Computed values

We ran LDA on Bi substituting for Si in TaSiC2 [P3m1] (1 in 9) (remark: doubtful: it includes the strain energy of another functional's geometry) and found that its substitution energy is 3.24 eV. When zirconium incorporated on the hafnium sublattice (next to 4 N and 2 O) in monoclinic Hf5N5O2 [C2/m] (1 of 15 replaced) is calculated with r2SCAN (remark: doubtful: it includes the strain energy of another functional's geometry), the substitution energy is 0.18 eV. When tin incorporated on the gallium sublattice in rhombohedral GaBAs2 [R3m] (1 of 7 replaced) is calculated with rSCAN (remark: doubtful: it includes the strain energy of another functional's geometry), the substitution energy is 2.16 eV. When bismuth incorporated on the tin sublattice in orthorhombic SnSi3CGe3 [Pmm2] (1 of 4 replaced) is calculated with LDA (remark: doubtful: it includes the strain energy of another functional's geometry), the substitution energy is 0.74 eV. We ran SevenNet-l3i5 (machine-learned potential) on tin incorporated on the silicon sublattice in C54 TiSi2 ((001)-oriented, in-plane biaxial strain of +2.4%, 1 of 24 sites doped) and found that its substitution energy is 0.90 eV. We ran MACE-MPA-0 (machine-learned potential) on carbon incorporated on the nitrogen sublattice in WC-type NbN ((0001)-oriented, in-plane biaxial strain of -0.5%, 1 of 27 sites doped) and found that its substitution energy is 2.17 eV. We ran revTPSS on Cu substituting for Ni in Fe3Co2Ni [P4/mmm] (1 in 4) (remark: doubtful: it includes the strain energy of another functional's geometry) and found that its substitution energy is 0.40 eV. When lead incorporated on the aluminum sublattice (site 2 of 2) in orthorhombic Al3ScN4 [Pmm2] (1 of 12 replaced) is calculated with r2SCAN (remark: doubtful: it includes the strain energy of another functional's geometry), the substitution energy is 6.34 eV.